Computed values

formula  space group  theory  first-neighbor distance r(Ni–Ni) [Å]  closest Ni–Al contact distance [Å]  closest Ni–Cu contact distance [Å]
Ni₆Cu₃Al  P2₁/m, #11  r2SCAN  2.41  2.42  2.46